Calculated properties

According to r²SCAN+rVV10, TiGa3(001) [I4/mmm]/YN(100) [Fm-3m] has a shortest distance across the interface of 1.98 Å and a dipole-induced potential shift at the interface of 1.59 eV.